{"formula": "(101) surface of α-cristobalite SiO₂ with 4.9 Q³ silanols/nm²", "case": "band of the antisymmetric Si-O stretch of O bonded to two Si (one mode per cell) at the reacting site after the step O-H* + SiMe2(NMe2)2 → O-SiMe(NMe2)2* + CH4, 1.6 nm² cell", "xc": "PBEsol", "remark": "not checked against measurements; the product may have lower forms; rough, from few k-points", "IIR per cell (in-plane, x + y) [km/mol]": 140}